DFT results

formula  system  functional  remark  result
gas-phase dissociative electron attachment e⁻ + NiCpH → NiCp + H⁻  -  B2GP-PLYP-D3(BJ)//ωB97X-D3(BJ)  not checked against measurements  0 K thermochemical limit for the reaction 1.67 eV
cluster of 2 Ru atoms on the bare NiAl(110) surface  before reaction with the surface  r2SCAN+rVV10  this method missed its lab check  energy of the heaped or upright form less the flat-lying form 2.33 eV